the reaction Ti(N(CH3)2)4(g) + 7 AlH3(N(CH3)3)(g) → Al3Ti(s) + 4 AlH2(N(CH3)2)(g) + 7 N(CH3)3(g) + 13/2 H2(g) was studied in ωB97M-V with measured sublimation enthalpies and rev-vdW-DF2's formation energy of the solid (remark: this method missed its lab check), where its enthalpy of reaction at 298 K equals 1.96 eV.